Relaxed structures from a DFT study of the aqueous cleavage of the Ti-O bond of Ti(OH)3-OTi(OH)3 (a cluster model of TiO2) by F⁻; 1 further explicit water

They can include metastable forms and fragments. Learned potentials proposed many of the starting structures.

The reactants' complex (1 F, 8 H, 8 O and 2 Ti atoms, charge -1, singlet), relaxed in B3LYP-D4 in a continuum of water:
19
pbc="F F F"
O -3.513 -1.179 0.447
Ti -1.738 -0.832 0.138
O -1.312 -1.115 -1.617
O -0.723 -1.935 1.142
O -1.256 0.879 0.523
Ti 0.325 1.807 0.521
O 1.458 0.882 1.566
O 0.955 1.771 -1.187
O 0.111 3.547 1.058
F 1.795 -1.533 0.82
O 1.446 -0.894 -1.678
H -4.234 -0.566 0.232
H -0.342 -1.101 -1.811
H 0.279 -1.85 1.062
H 1.655 -0.083 1.326
H 1.216 0.876 -1.519
H 0.125 3.838 1.984
H 1.657 -1.196 -0.748
H 2.095 -1.315 -2.26

The products' complex (1 F, 8 H, 8 O and 2 Ti atoms, charge -1, singlet), relaxed in B3LYP-D4 in a continuum of water:
19
pbc="F F F"
O 0.4 -0.972 2.035
Ti -1.241 -0.135 1.601
O -2.04 -1.074 0.156
O -2.256 -0.13 2.92
O -0.869 1.638 1.037
Ti 0.356 0.514 -2.397
O 1.624 -0.704 -1.981
O -1.27 -0.237 -2.226
O 0.468 1.857 -1.213
F 0.582 1.116 -4.103
O 2.601 -0.917 0.501
H 0.562 -1.338 2.917
H -2.923 -1.465 0.225
H 3.089 -0.114 0.74
H 2.02 -0.788 -1.066
H -1.61 -0.6 -1.351
H -0.037 1.848 -0.342
H 1.801 -0.922 1.095
H -1.256 2.424 1.449

An intermediate (1 F, 8 H, 8 O and 2 Ti atoms, charge -1, singlet), relaxed in B3LYP-D4 in a continuum of water:
19
pbc="F F F"
O 1.856 0.554 1.746
Ti 1.494 -0.788 0.572
O 3.101 -1.617 0.173
O 0.331 -1.975 1.318
O 0.734 -0.13 -0.904
Ti -0.695 0.856 -1.584
O -0.71 2.384 -0.886
O -2.293 -0.043 -1.184
O 0.746 2.977 1.294
F -0.515 1.01 -3.417
O -1.929 -2.512 -0.08
H -2.7 -2.708 0.474
H 3.135 -2.479 -0.271
H -0.51 -2.222 0.846
H 1.483 1.47 1.617
H -3.02 0.411 -0.729
H 0.209 2.799 0.474
H 1.404 3.637 1.026
H -2.119 -1.627 -0.484

An intermediate (1 F, 8 H, 8 O and 2 Ti atoms, charge -1, singlet), relaxed in B3LYP-D4 in a continuum of water:
19
pbc="F F F"
O 0.53 -0.868 2.353
Ti -1.08 -0.489 1.45
O -1.626 -1.997 0.468
O -2.245 0.053 2.502
O -0.737 0.844 0.083
Ti 0.06 0.698 -1.898
O 1.699 1.151 -1.246
O -0.422 -1.06 -1.806
O -1.086 2.125 -2.276
F 0.585 0.6 -3.676
O 2.712 -0.043 0.969
H 0.624 -0.737 3.308
H -2.536 -2.329 0.461
H 3.218 -0.833 0.728
H 2.075 0.709 -0.436
H -0.931 -1.499 -1.082
H -1.87 2.288 -1.731
H 1.941 -0.38 1.495
H -0.912 1.765 0.334

An intermediate (1 F, 8 H, 8 O and 2 Ti atoms, charge -1, singlet), relaxed in B3LYP-D4 in a continuum of water:
19
pbc="F F F"
O -0.676 -3.17 0.199
Ti -0.54 -1.345 0.465
O 1.36 -1.321 0.222
O -1.625 -0.84 -0.914
O -0.236 0.708 0.785
Ti 0.201 2.084 -0.633
O 0.268 3.502 0.222
O -1.558 1.84 -1.356
O 2.106 1.091 -0.376
F 0.96 2.448 -2.325
O -1.223 -1.332 2.21
H 0.204 0.881 1.631
H 1.801 -2.145 -0.033
H -1.74 0.124 -1.133
H -0.215 -3.878 0.673
H -2.297 2.292 -0.921
H 2.691 1.137 -1.148
H 1.952 0.113 -0.171
H -1.434 -2.193 2.603

The products' complex (1 F, 8 H, 8 O and 2 Ti atoms, charge -1, singlet), relaxed in B3LYP-D4 in a continuum of water:
19
pbc="F F F"
O 0.565 -1.454 1.792
Ti -1.179 -0.727 1.773
O -2.04 -1.372 0.216
O -2.027 -1.095 3.158
O -0.992 1.145 1.548
Ti 0.965 0.042 -1.789
O 1.865 -0.76 -0.438
O -0.837 -0.118 -1.826
O 0.589 1.75 -0.449
F 1.366 -1.222 -3.088
O 1.855 1.356 -2.785
H 0.958 -1.958 2.518
H -2.928 -1.755 0.195
H 1.395 2.132 -0.069
H 1.437 -1.031 0.424
H -1.357 -0.603 -1.124
H -0.022 1.568 0.33
H 1.707 2.285 -2.549
H -1.32 1.817 2.163

The reactants' complex (1 F, 8 H, 8 O and 2 Ti atoms, charge -1, singlet), relaxed in B3LYP-D4 in a continuum of water:
19
pbc="F F F"
O 2.262 -2.698 0.466
Ti 0.758 -1.66 0.693
O -1.671 0.819 0.313
O -0.658 -2.794 1.009
O 0.414 -0.732 -0.832
Ti -0.082 0.931 -1.42
O -1.665 1.02 -2.411
O 0.497 2.316 -0.384
O 1.059 1.183 -2.849
F -0.083 1.759 2.118
O 0.977 -0.512 2.035
H 3.146 -2.391 0.725
H -1.302 -2.66 1.721
H -1.964 -0.086 0.5
H -2.487 1.076 -1.9
H 0.366 2.258 0.602
H 1.048 0.613 -3.634
H 0.579 0.426 2.116
H -1.196 1.133 1.133
